Computed values

La3CuGe2 (space group No. 62) by r2SCAN => spin polarisation of the current, negative for the minority spin 50 %, lowest plasma frequency of any direction 0.92 eV, highest plasma frequency of any direction 1.87 eV, resistivity times mean free path 60.9 10⁻¹⁶ Ω m², resistivity times mean free path, along the best axis 36.9 10⁻¹⁶ Ω m², resistivity times mean free path, along the worst axis 128.3 10⁻¹⁶ Ω m²
Na3HSe2 (space group No. 161) by HSE06 => calculated band gap 2.87 eV
Ag4VO4 (space group No. 82) by r2SCAN+rVV10 => share of sunlight that a flat surface absorbs 76 %, plasmonic quality −ε1/ε2 at 633 nm 0.00, reflectance at 633 nm 20 %, contrast of the reflectance between polarisations at 633 nm 9 points
MgNiH3 (space group No. 221) by r2SCAN => density 3.92 g/cm³, energy above competing phases 32 meV/atom, cohesive energy 2.86 eV/atom, states at Fermi level 0.12 per eV per atom
ZrNF (space group No. 14) by HSE06 => calculated least direct gap 3.77 eV
YZr2S4 (space group No. 12) by r2SCAN, for the best-conducting or the mean polarisation => energy of the lowest plasmon for the best-conducting or the mean polarisation 2.36 eV
BaRh2H7 (space group No. 65) by r2SCAN => volume 9.4 Å³/atom
Li7Pd4Ga5 (space group No. 215) by r2SCAN => density 6.12 g/cm³, energy above competing phases 5 meV/atom, cohesive energy 3.15 eV/atom, states at Fermi level 0.35 per eV per atom
Li3TiSbO6 (space group No. 5) by r2SCAN => static permittivity 19.7
CsBrF (space group No. 139) by r2SCAN => highest zone-centre line's slope with pressure 8.39 cm⁻¹ per GPa, highest zone-centre line's Grüneisen parameter 0.60, highest Raman-active line's slope with pressure 8.39 cm⁻¹ per GPa, least Grüneisen parameter of a zone-centre line above 50 cm⁻¹ 0.55, bulk modulus under hydrostatic pressure 19 GPa, highest vibration at Γ, without the longitudinal shift 274 cm⁻¹
Ti2PoS3 (space group No. 187) by rev-vdW-DF2 => energy of formation -1.13 eV/atom
K2TeCl4 (space group No. 139) by an independent-particle absorption spectrum (r2SCAN, shifted to HSE06's gap) (remark: by direct transitions alone, 0.28 eV above the indirect gap) => photon energy at which absorption reaches 1 per μm 3.27 eV